Simulation summary

Task: estimate the rev-vdW-DF2 result for the band of the symmetric Ru-C stretch of CH bonded to two C and Ru (one mode per cell) at the reacting site before the step O-Ru(C5H5)* + HCOOH → O-Ru(O2CH)* + CpH (earlier: RuCp2 binds at O-H and loses Cp as CpH) on α-cristobalite SiO₂(101) surface with 4.9 single silanol groups per nm² (computational cell 1.6 nm² in area).
Answer: average length of the bonds undergoing the stretching vibration 2.126 Å

Task: estimate the HSE06 + one-dimensional multiphonon theory result for As_Ga in CuAu-I ordered InGaAs₂ (total spin moment of 1 μB in the +1 charge state and 0 μB in the 0 charge state) (remark: other routes probably dominate; such values missed their lab check badly, and real capture can be far faster).
Answer: hole capture cross section by direct multiphonon emission at 300 K for the defect in charge state 0 9.2e-22 cm², hole capture cross section by direct multiphonon emission at 150 K for the defect in charge state 0 5.5e-24 cm², hole capture cross section by direct multiphonon emission at 450 K for the defect in charge state 0 1.8e-20 cm², C_p (300 K, direct multiphonon capture, defect charge q = 0 before capture) 1.6e-14 cm³/s and E_a(σ_p) near 300 K, q = 0 before capture 0.20 eV

Task: estimate the r2SCAN+rVV10 with HSE06 band edges result for Auᵢ in InSb (indium monoantimonide) (best-case growth conditions for incorporation, μ_Au = -0.14 eV with the elemental standard state as zero) (remark: an unsure finite-size correction; a lower state may be missing; not checked against measurements).
Answer: formation energy in the +1 charge state with the Fermi level at the valence band maximum 0.89 eV and midgap formation energy 1.07 eV

Q: What does r2SCAN+rVV10 give for the etch step (*N)2(*NH)SiF + HF(g) + HF(g) → (*N)(*NH)SiF2 + *NH + HF(g) (HF breaking the Si-N back bond (to *N), with a second HF as the proton's relay) on beta-Si₃N₄ (0001) surface bearing 6.0 NH₂ and 6.0 NH per nm² (periodic surface cell, 1.50 nm² in area)?
A: The ZPE(separated products) − ZPE(separated reactants) is 0.12 eV.

Q: What does r²SCAN give for interstitial H next to interstitial H in ZnTe [F-43m] (charge 0, nearly D2d symmetry, local vibrational mode: the highest of 4, mainly a stretch of H-H)?
A: The single-mode anharmonic fundamental ν_01 is 3960 cm-1, the anharmonic first-overtone frequency is 7640 cm-1, the anharmonic fundamental wavenumber with deuterium substituted for both hydrogen atoms is 2858 cm-1, the anharmonic H/D frequency ratio is 1.385 and the relative anharmonic shift from the harmonic wavenumber is -6.4 %.

Q: What does optB86b-vdW on r2SCAN geometries give for Sn migration by the interstitial mechanism in NbC [Fm-3m] (remark: not checked against measurements)?
A: The activation energy for migration in three dimensions is 3.97 eV, the dissolution energy of Sn at the rate-limiting saddle point (reference: bulk tin) is 15.15 eV, the E_int − E_min, with E_int for the true interstitial and E_min for the lowest-energy form, on a host site is 2.41 eV and the diffusion barrier between interstitial sites, excluding paths that rest on a host atom's site is 1.57 eV.

Task: estimate the RPBE//r2SCAN+rVV10 result for the reaction O(g) → O(surface) on O-adsorbed Ag(111) (θ = 27.8 O/nm², initially adsorbate-free surface) (periodic surface cell, 0.86 nm² in area) (remark: r2SCAN+rVV10 missed its lab check; a rebuilt layer, which a real surface needn't reach; the slab may be too thin).
Answer: integral reaction energy at this coverage, averaged from zero coverage -2.84 eV

Task: estimate the harmonic transition-state theory on optB88-vdW//rev-vdW-DF2 result for the NbSi₂(101̄2) surface reaction CH₄* → CH₃* + H* (Si-terminated slab, 15.6 at./nm² of preadsorbed Si) (slab area 1.53 × 10⁻¹⁴ cm² per cell) (remark: the same calculation in rev-vdW-DF2 missed its lab check on clean surfaces' barriers; the layer has a lower arrangement that the search missed; the layer is metastable; may be too fast, as any rise to the separated fragments isn't counted).
Answer: log10 of the reactive sticking coefficient at 300 °C -16.5

Task: estimate the r²SCAN result for the recoil ejection of Br from the surface of initially clean Mo(110) surface with Br at a coverage of 10.7 × 10¹⁴ cm⁻² (topmost Br, bonded to 1 surface Mo atom, initial velocity along the outward normal, 0.84 nm² supercell, T = 0 K) (remark: this method missed its lab check on differences between elements' cohesive energies).
Answer: unrelaxed removal energy of neutral Br (all atoms fixed) 2.50 eV

Task: estimate the HSE06 result for oxygen vacancy (V_O) in the vicinity of the HfO₂/GaAs(110) interface (d = 2.0 Å from interface 1 (upper GaAs(110)/a-HfO₂ interface) into amorphous HfO₂, coordinated by 3 Hf) (remark: one site in one model; the glass itself may hold the carrier; this method missed its lab check; includes rebonding).
Answer: mass-weighted displacement ΔQ between charge states 0 and -2 14.9 amu^½ Å

Q: What does r2SCAN+rVV10 give for Hf₀.₅Zr₀.₅O₂ in the tetragonal P42/nmc phase with Se at an anion-site fraction of 1.56% (fully relaxed, single Hf₁₆Zr₁₆O₆₃Se SQS) (remark: the tetragonal cell is distorted, and is tetragonal only on average)?
A: The mass density is 8.199 g/cm3 and the effective frequency of the polar lattice vibrations is 170 cm-1.

Task: estimate the r²SCAN result for an O atom (bonded to 1 In, 1 Ga and 1 Zn at 1.83 to 2.20 Å) in In-Ga-Zn oxide (amorphous, 1:3:2 metal atomic ratio) (undefected host, quenched structure no. 8) (remark: such values missed their lab check; a learned potential made the glass).
Answer: oxygen-17 quadrupolar coupling C_Q 4.87 MHz and asymmetry parameter of the nuclear quadrupole interaction 0.78

Task: estimate the HSE06-D3//r2SCAN+rVV10 result for CF2 adsorbed on hydroxylated α-Al2O3(0001), with 5.1 terminal OH and 5.1 bridging OH per nm² (coverage 0.73 per nm², intact) (remark: not checked against measurements; at best metastable, as a reacted form is lower in r2SCAN+rVV10; a bond of the surface opens).
Answer: adsorption energy (negative if bound) -1.06 eV

Task: estimate the HSE06 on r2SCAN geometries result for an O atom (bonded to 2 In and 1 Ga; 2.61 Å from the defect) at an O vacancy holding one H (charge +1; as H on metal; the missing O was bonded to 2 Ga; nearest metals Ga at 1.8 Å, Ga at 2.0 Å, Ga at 2.7 Å, In at 3.3 Å and In at 3.6 Å) in amorphous InGaO_x (In/Ga = 1/2) (remark: such values missed their lab check; a learned potential made the glass).
Answer: oxygen-17 quadrupolar coupling C_Q 5.87 MHz

Q: What does ωB97X-D3(BJ) give for gaseous Mo(C2Me2)(CO)5⁺ (doublet, cation of: (2-butyne)pentacarbonylmolybdenum)?
A: The Hirshfeld charge of the molybdenum atom is 0.34 e, the Hirshfeld charge on the 2-butyne ligand is 0.16 e, the Hirshfeld q_min(CO ligand) is 0.07 e, the highest q_Hirshfeld among the carbonyl ligands is 0.14 e, the Hirshfeld atomic spin population of molybdenum is 0.56 and the Hirshfeld spin population on the 2-butyne ligand is 0.19.

Task: estimate the r²SCAN result for an O atom (bonded to 2 In, 1 Ga and 1 Zn; 3.75 Å from the defect) at interstitial H (charge +1; as a hydroxyl; nearest metals Zn at 2.5 Å, In at 2.7 Å, Zn at 2.7 Å, In at 2.8 Å and In at 3.5 Å) in amorphous In-Ga-Zn oxide (In:Ga:Zn = 2:1:2) (remark: not checked against measurements; a learned potential made the glass; includes a lasting rearrangement of the glass; without the cell's charged background, about 0.2 eV higher per unit of positive charge; with the core hole its sign may differ).
Answer: initial-state O 1s core-level binding energy shift relative to the O average in the defect-free film 0.79 eV and initial-state O 1s core-level binding energy shift relative to the same atom in the defect-free structure 0.11 eV

Q: What does LAK ΔSCF on r2SCAN geometries give for an O atom (neighbours Ga at 1.85 Å (which has 4 O), In at 2.12 Å (5 O), In at 2.12 Å (4 O); 3.14 Å from the defect) at an O vacancy holding one H (charge +1; as H on metal; the missing O was bonded to 2 In and 1 Ga; nearest metals Ga at 1.9 Å, In at 2.3 Å, In at 2.3 Å, Zn at 3.0 Å and In at 3.7 Å) in amorphous In-Ga-Zn oxide (In:Ga:Zn = 1:2:1) (remark: not checked against measurements; a learned potential made the glass; without the cell's charged background, about 0.2 eV higher per unit of positive charge)?
A: The ΔE_B(O 1s) with respect to the pristine-film O average is 0.05 eV.

Q: What does RPBE//rev-vdW-DF2 give for ring-opening reaction of cyclo[C(O)CCHCH₂CHCCH₂CH₂]* to adsorbed CCHCH₂CHCCH₂CH₂CO over Pt(111) (remark: not checked against measurements)?
A: The ΔE of reaction with adsorbates at infinite separation is -0.85 eV.

Q: What does ωB97M-V//ωB97X-D3(BJ) give for the protonolysis reaction Al(CH₃)₂Cl + CH₃C(O)OH → Al(CH₃C(O)O)(CH₃)₂ + HCl in the gas phase (remark: this method missed its lab check on activation energies)?
A: The H(TS) − H(separated reactants) at 298 K on the singlet (S = 0) surface is -24.3 kJ mol⁻¹.

Q: What does ωB97M-V//ωB97X-D3(BJ) give for the gas-phase dissociation RhCp(vtms)(CO)⁺ → RhCp(vtms) + CO⁺ (vtms: vinyltrimethylsilane) (remark: not checked against measurements)?
A: The E_diss at 0 K is 9.01 eV.

Task: estimate the r2SCAN+rVV10//rev-vdW-DF2 result for Al(CH₃)BrCl* → Al(CH₃)Cl* + Br* on D0₂₃-ZrAl₃(110), Al-terminated (remark: the same calculation in rev-vdW-DF2 missed its lab check).
Answer: intrinsic activation energy of the surface step, from the adsorbed reactant 0.07 eV and apparent activation energy relative to the gas-phase reactant -2.02 eV

Q: What does LDA give for perovskite (BaTiO₃)_8 containing 2 Ba-site Ca and 2 Ti-site Hf (stress-free SQS, one configuration, sp. gr. Cm, pseudocubic c ≥ b ≥ a) (remark: the same calculation in PBEsol on the r2SCAN+rVV10 structure missed its lab check)?
A: The ion-clamped dielectric constant in the a direction is 5.69, the ε^∞_bb is 5.69 and the ε_∞ along c is 5.25.

Task: estimate the r2SCAN+rVV10 result for polar orthorhombic (Pca21) Hf0.5Zr0.5O2 with Al on 6.25% of the cation sites and F on 3.12% of the anion sites (stress-free, one quasi-random Hf15Zr15Al2O62F2 cell, single domain, axis 1 the long one and 3 along the polarization as counted from fluorite) (remark: not checked against measurements).
Answer: elastic stiffness constant C11 339 GPa, elastic stiffness constant C22 390 GPa, elastic stiffness constant C33 388 GPa, elastic stiffness constant C23 131 GPa, elastic stiffness constant C13 98 GPa and elastic stiffness constant C12 130 GPa

Q: What does LC-ωPBE-D3(BJ)/SMD//B3LYP-D4 give for the aqueous cleavage of the Ga-O bond of GaF2(H2O)-OGa(OH)2(H2O) (a cluster model of Ga2O3) by F⁻ (3 further explicit waters, etchant at 1 mol/L, a path on which the metal first binds the new group) (remark: this method missed its lab check; the metal has fewer neighbors than in many solids, so may react far more easily than its film; the metal may hold too few waters; ωB97M-V's barriers on metals are below measured ones; forms with a further bridge, which can be much lower, were left out)?
A: The ΔG‡(25 °C, largest rise from reactants or any earlier minimum) is 35.4 kJ mol⁻¹ and the log10(k_Eyring/s⁻¹) per bond at 25 °C with 1 mol/L etchant is 6.6.

Q: What does HISS give for Al_Hf in HfO₂ (hafnium dioxide) [Pca2₁] (total spin moment of 1 μB in the 0 charge state and 0 μB in the -1 charge state) (remark: the same atoms are lower as another defect; such values missed their lab check)?
A: The emission linewidth at 0 K for electron capture by the 0 charge state is 0.57 eV.

Task: estimate the r²SCAN result for the C54 TiSi₂(001)/TaN(0001) (WC type, Ta-terminated) coincidence interface with P at a substitutional Ti site (one solute atom per 1.38 nm², matched at 7:19 surface cells, rotated by 4.2°, TaN strained by -1.2% and -1.8%, with a the shortest axis and c the longest) (remark: this method missed its lab check; an idealized interface, with no sites tried inside the TaN; the host has moments that may be an artifact; may depend strongly on the coverage; the conductor would break within itself first).
Answer: Rice-Wang change in work of separation per solute atom, solute on the TaN fracture surface (negative if embrittling) -2.23 eV and change in work of separation per unit area, solute on the TaN fracture surface -0.26 J m-2

Task: estimate the r²SCAN result for S diffusion along the Σ5 (001) twist GB in fcc Ir (remark: this method missed its lab check).
Answer: E_m(S_Ir–V_Ir) along [310] 1.72 eV, E_m(S_Ir–V_Ir) along [1̄30] 1.72 eV and energy barrier for S interstitial or interstitialcy migration along [310] 1.60 eV

Q: What does PBEsol on HSE06 geometries give for Si on La's site next to Zr on La's site in hexagonal La2O3 [P-3m1] (charge +1, spin 1/2, about Cs symmetry, nucleus: La with 7 O at 2.40 to 2.66 Å, 4.01 Å from the atom with the most spin, mean of 2 alike) (remark: this charge is never the stable one)?
A: The Voronoi spin population of the atom is 0.006 electrons.

Task: estimate the r²SCAN result for an Ag_Cd-Hᵢ pair in CdTe (cadmium(II) telluride) (charge 0, C3v symmetry, local vibrational mode: the highest of 2, mainly a stretch of Te-H).
Answer: Δω_harm (H→D at the defect) -506.0 cm-1 and ratio of harmonic wavenumbers before and after replacing the H atom in the defect with deuterium 1.408

Task: estimate the r2SCAN on r2SCAN+rVV10 geometries result for the reaction Si-O + H2 → Si-H + H-O of one molecule with one Si-O bond in amorphous SiO_x (x = 1.75) in a supercell of composition Si₄₀O₇₀ (single bond of length 1.65 Å chosen for a low saddle-point energy, nearest neighbours 2 O and 2 Si for the attacked Si and 2 Si for the leaving O, angle at the latter 146°) (remark: barely checked against measurements; the glass is a bond-switching model; probably about 0.2 eV too low, to judge by coupled cluster on molecules).
Answer: E_TS (vs. free gas + empty glass) 1.91 eV and reaction barrier measured from the molecule's most stable state beside the bond 1.92 eV

Task: estimate the BEEF-vdW on rescaled rev-vdW-DF2 geometries result for chemisorbed Cl on ferromagnetic Ni(111) (most favorable site, 2.1 Cl atoms nm⁻²) (remark: the same calculation in rev-vdW-DF2 missed its lab check on pure metals).
Answer: E_ads of Cl vs. HCl(g) − ½ H₂(g), negative if exothermic -1.18 eV

Q: What does r²SCAN give for an In atom (bonded to 5 O; 3.00 Å from the defect) at interstitial H (charge -1; as a hydroxyl; nearest metals Ga at 2.3 Å, Ga at 2.4 Å, In at 2.8 Å, In at 3.0 Å and In at 3.1 Å) in amorphous In-Ga oxide (In:Ga = 3:1) (remark: such values missed their lab check, which had only other elements; a learned potential made the glass; it may ionize in a larger cell; metals trap two of the electrons, and in HSE06 such forms are almost never as stable as charge +1)?
A: The ¹¹⁵In nuclear quadrupole coupling constant (C_Q) is 171 MHz and the asymmetry parameter of the nuclear quadrupole interaction is 0.71.